DFT results

formula	case	theory	remark	result
the reaction Sc(cyclo[C(CH2)CHCHCHCH])* → Sc* + cyclo[C(CH2)CHCHCHCH]* on Al/Sc-terminated Al3Sc(111) precovered with 12.1 N per nm²	1.16 nm² cell	rev-vdW-DF2	this method puts whole depositions too far uphill; the surface itself rearranges; the layer rearranges into a lower form than its reference; the layer rearranges into a higher form than its reference, and a lower one may exist; the layer has a lower arrangement that the search missed; may include a further rebuilding of the surface	reaction energy (each species adsorbed separately) -0.08 eV
clean C54-TiSi$_{2}$(001) slab	surface Si atom (bonded to 2 Si and 3 Ti, and to N of the adsorbate; 0.1 Å above the adsorbate-free surface's top heavy atom) beside intact adsorbed NH2, coverage 0.64 per nm²	r²SCAN ΔSCF on r²SCAN+rVV10 geometries	its lab check passed, but had no case like this; the thin slab distorts; the surface is metastable, as it has a lower form	core-level Si 2p3/2 binding energy (from the Fermi level, calibrated to one measured line) 99.75 eV; core-level Si 2p3/2 binding-energy shift (relative to the substrate's own line) 0.78 eV; initial-state part of the Si 2p3/2 shift (relative to the substrate's own line) 0.75 eV; final-state (screening) part of the Si 2p3/2 shift (relative to the substrate's own line) 0.03 eV
amorphous In-Ga oxide (In:Ga = 3:1)	O atom (bonded to 2 In and 1 Ga at 1.86 to 2.14 Å), defect-free, quenched sample 3	r²SCAN with semicore states	such values missed their lab check; a learned potential made the glass	quadrupole coupling C_Q of ¹⁷O 5.41 MHz
amorphous In-Zn oxide (In:Zn = 2:1)	In atom (neighbours O at 2.08, 2.15, 2.18, 2.20, 2.26 and 2.31 Å; nearest metal Zn at 3.03 Å; 4.94 Å from the defect) at an O vacancy (charge +1; the missing O was bonded to 4 In; nearest metals In at 2.0 Å, In at 2.3 Å, In at 2.4 Å, In at 2.8 Å and Zn at 3.7 Å)	LAK on r²SCAN geometries	a learned potential made the glass; the structure isn't a minimum in HSE06; it may ionize in a larger cell; this form is never the stable one in HSE06	net s spin on the atom (in its PAW sphere) 0.002 electrons; net p spin on the atom (in its PAW sphere) 0.000 electrons; net d spin on the atom (in its PAW sphere) 0.000 electrons
electron-impact dissociative attachment of SiH$_{3}$SiH gas forming Si(SiH$_{3}$) and H⁻	-	CCSD(T)//ωB97X-D3(BJ)	not checked against measurements	thermochemical threshold energy at 0 K 2.47 eV
gas-phase dissociation MoCpMe(CO)⁻ → MoCpMe⁻ + CO	-	ωB97M-V//ωB97X-D3(BJ)	not checked against measurements	dissociation energy at 0 K 2.14 eV
a free-standing (110) film of 8 cation layers cut from cubic (Fm-3m) HfO2	bare	r²SCAN+rVV10	not checked against measurements; the film left that phase as it relaxed, and what it became depends on the search	effective coordination number in cation layer 1 (counted from the surface, mean of both faces) 5.7; effective coordination number in cation layer 2 (counted from the surface, mean of both faces) 6.7; effective coordination number in cation layer 3 (counted from the surface, mean of both faces) 6.3; effective coordination number in cation layer 4 (counted from the surface, mean of both faces) 6.7
Ge(100)-(2×1) with the dangling bond of each dimer atom saturated by H	band of the symmetric N-C stretch of CH3 bonded to N (mixed with the rock of CH3 bonded to N; 3 modes per cell) at the reacting site after the step Ge-H* + Hf(NMe2)4 → Ge-Hf(NMe2)3* + HNMe2, 1.3 nm² cell	GGA-PBEsol	the product may have lower forms	harmonic wavenumber (intensity-weighted mean) 951 cm-1